DFT results

compound, symmetry, system, functional, remark, result, experimental value
Na₂PS₃(110) surface, C2/m, film 11.1 angstroms in thickness, HSE06@PBE, -, calculated lowest direct band-gap energy E_dir 4.316 eV, -
hcp Cu(0001) surface, -, film 22.7 angstroms in thickness, r2SCAN meta-GGA, -, electronic DOS in a window of about ±0.2 eV centered on the Fermi energy 0.325 states/eV per atom, -
PtCoO₂(11-20) surface, R-3m, film 7.0 angstroms in thickness, DFT (PBEsol), -, mean nearest-neighbor separation 1.886 Å; separation of the film's two opposite outermost atomic planes 5.588 Å; shortest interatomic distance 1.837 Å, -
SnGe, Fmmm, -, DFT (PBE), -, electronic DOS in a window of about ±0.4 eV centered on the Fermi energy 0.417 states/eV per atom, -
BiSbTe₃, C2/m, "ultrathin sheet, 2 layers thick", PBE+D3, -, calculated lowest direct band-gap energy E_dir 0.526 eV, -
CuTe, -, "Se incorporated on the Te sublattice in a sheet, on 1 of 16 sublattice sites", r²SCAN+D4, doubtful, work function 4.78 eV, -
L12 MnNi3, Pm-3m, "(111) surface, 8.2 Å film", DFT (PBE), -, electronic DOS in a window of about ±0.2 eV centered on the Fermi energy 1.083 states/eV per atom; spin polarization P close to the Fermi level -23.62 %; largest local spin magnetic moment μ_spin 3.534 μB, -
Ga₂AlP₂As(11-20) surface, P3m1, film 9.8 angstroms in thickness, DFT (PBEsol), -, calculated Eg 0.78 eV, -
NiAg₂Cu₂Al₅(010) surface, Cm, film 8.2 angstroms in thickness, r2SCAN meta-GGA, doubtful: it includes the strain energy of another functional's geometry, E_surf 1.37 J m-2, -
Bi₂O₂Te, I4/mmm, -, PBE+D3(BJ), -, volume per atom 20.4 Å³/atom, -
InBi(100) surface, P4/nmm, film 7.5 angstroms in thickness, DFT (PBE), -, electronic DOS in a window of about ±0.2 eV centered on the Fermi energy 0.571 states/eV per atom, -
MnTe2, -, "(001) film, about 8 Å thick, with Ti for the outermost Mn", DFT (PBE), doubtful, electronic DOS in a window of about ±0.2 eV centered on the Fermi energy 0.258 states/eV per atom; spin polarization P close to the Fermi level -12.45 %, -
In6PAs3Sb2, P3m1, "neutral As-on-In antisite (site 1 of 6), 36-atom cell", DFT (PBE), -, electronic DOS in a window of about ±0.4 eV centered on the Fermi energy 0.486 states/eV per atom, -
InGa₃Se₃S, P3m1, "Pb incorporated on the In sublattice, on 1 of 4 sublattice sites", PBE+D3(BJ), "doubtful: the moment doesn't fit the electron count, so bands are partly filled on this k-mesh", M_tot per cell 0.667 μB; largest local spin magnetic moment μ_spin 0.132 μB, -
ZrAsBr, P3m1, "sheet, 1 layer", r2SCAN meta-GGA, doubtful, IP 5.45 eV, -
TiAl, -, "film, in (110) orientation,, thickness ≈ 8 Å, indexed as {100} in the underlying cubic cell", DFT-LDA, -, electronic DOS in a window of about ±0.2 eV centered on the Fermi energy 1.119 states/eV per atom, -
theta-Al₂O₃(001) surface, -, film 5.5 angstroms in thickness, DFT (PBE), -, electron affinity χ 3.54 eV, Al2O3 (phase not stated): electron affinity 1.35 eV
TiGeSi, F222, -, DFT (PBE), -, volume per atom 15.2 Å³/atom, -
TiTaAl₄(010) surface, Amm2, film 7.9 angstroms in thickness, PET-OMAD-S (machine-learned potential), -, E_surf 1.90 J m-2, -
ordered In₀.₅Ga₀.₅N, -, "film, in (11-20) orientation,, approximately 8 Å thick, indexed in the unit cell of the ordered structure", HSE06@PBE, -, calculated Eg 1.68 eV, -
Na₂TaNbO₆, P4/m, -, r²SCAN0, doubtful: it includes the strain energy of another functional's geometry, energy relative to the composition-weighted average of NaTaO₃ and NaNbO₃ in their P4/mbm forms 0.212 meV/atom, -
willemite-II Si₃N₄, -, "O incorporated on the N sublattice, on 1 of 16 sublattice sites", DFT (PBE), -, calculated max. energy gap near EF 3.629 eV; calculated electronic gap between occupied and empty levels 0.000 eV, undoped Si3N4 (amorphous): band gap 5.0 eV (stoichiometric)
MnFeNi₂(100) surface, I-4m2, film 7.0 angstroms in thickness, DFT (PBEsol), not the ground state, work function 4.71 eV, -
BaThBr6, Pmma, "Y substituting for Th, 1 in 4", r2SCAN meta-GGA, -, calculated max. energy gap near EF 2.904 eV; calculated electronic gap between occupied and empty levels 0.000 eV, -